compound & case & theory & remark & result \\
\hline
amorphous HfO2 with 6.7 OH per nm² & W atom (in Cl5W; bonded to 5 Cl, and to O of the surface) of reacted WCl6 (split into Cl5W (on Hf and O) and Cl (on Hf)), coverage 0.84 per nm² & HSE06 ΔSCF on r2SCAN+rVV10 geometries & not checked against measurements; one small patch, and a learned potential made the glass; other products may be lower; less sure, as electrons probably drifted into a level that the hole pulls down; less sure for a transition metal in a compound & W 4f7/2 core-level shift with respect to W bound to 6 Cl atoms in gaseous WCl$_6$ -2.35 eV \\
pristine copper (111) substrate & W atom (in Cl4W; bonded to 4 Cl, and to 4 Cu of the surface) of the adsorbed product of the step WCl5 → WCl4* + Cl*, surface concentration Γ = 1.14 nm⁻² & RPBE ΔSCF on r2SCAN+rVV10 geometries & not checked against measurements; may be in another magnetic state; the product may have lower forms; less sure for a transition metal in a compound & work-function-corrected W 4f7/2 binding energy shift vs. W with 6 bonded F neighbours in WF$_6$ vapour (Φ of the adsorbate-free surface added) -8.95 eV \\
Mo(110)-(2×1) with 0.5 ML of O in threefold hollow sites & W atom (in Cl4W; bonded to 4 Cl, and to 2 O of the surface) of reacted WCl5 (split into Cl4W (on Mo and O) and Cl (on Mo)), surface concentration Γ = 0.89 nm⁻² & RPBE ΔSCF on r2SCAN+rVV10 geometries & not checked against measurements; other products may be lower; about the mean of a spin-split line; less sure for a transition metal in a compound & work-function-corrected W 4f7/2 binding energy shift vs. W with 6 bonded F neighbours in WF$_6$ vapour (Φ of the adsorbate-free surface added) -7.52 eV \\
AlN(10$\bar{1}$0) (clean surface) & W atom (in C10H24N3W; bonded to 3 N, and to 3 N and Al of the surface) of reacted W(NtBu)2(NMe2)2 (split into C10H24N3W (on Al and N) and C2H6N (on Al)), surface concentration Γ = 0.59 nm⁻² & r2SCAN ΔSCF on r2SCAN+rVV10 geometries & not checked against measurements; other products may be lower; less sure, as electrons probably drifted into a level that the hole pulls down; less sure for a transition metal in a compound & core-level W 4f7/2 binding-energy shift (relative to W bonded to 4 N in gaseous W(NtBu)2(NMe2)2) 0.84 eV; final-state (screening) part of the W 4f7/2 shift (relative to W bonded to 4 N in gaseous W(NtBu)2(NMe2)2) -1.26 eV \\
bare wurtzite ZnO(10-10) & W atom (in F4W; bonded to 4 F, and to 2 O of the surface) of the adsorbed product of the step WF5* → WF4* + F* (earlier: WF6 dissociates at its bond to F), coverage 0.75 per nm² & PBEsol ΔSCF on r2SCAN+rVV10 geometries & not checked against measurements; the product may have lower forms; less sure, as electrons probably drifted into a level that the hole pulls down; less sure for a transition metal in a compound & W 4f7/2 core-level shift with respect to W bound to 6 F atoms in gaseous WF$_6$ -4.24 eV \\
hydroxylated MgO(111), with 13.1 bridging OH per nm² & W atom (bonded to 6 F, and to O of the surface) of intact adsorbed WF6, coverage 1.09 per nm² & HSE06 ΔSCF on r2SCAN+rVV10 geometries & not checked against measurements; at best metastable, as a reacted form is lower; a bond of the surface opens; less sure, as electrons probably drifted into a level that the hole pulls down; less sure for a transition metal in a compound & W 4f7/2 core-level shift with respect to W bound to 6 F atoms in gaseous WF$_6$ -6.45 eV \\
bare W(110) & surface W atom (bonded to 10 W, and to 2 C and Ru of the adsorbate; 0.1 Å above the adsorbate-free surface's top heavy atom) beside intact adsorbed Ru(EtCp)2, coverage 0.88 per nm² & r2SCAN ΔSCF on r2SCAN+rVV10 geometries & its lab check passed, but had no case like this; partly dissociated, with a bond stretched by over 18% & E$_B$(W 4f7/2) − E$_B$(substrate W 4f7/2) 0.16 eV; initial-state part of BE(W 4f7/2) − BE(substrate W 4f7/2) 0.22 eV; relaxation contribution to the W 4f7/2 chemical shift with respect to the substrate peak -0.06 eV \\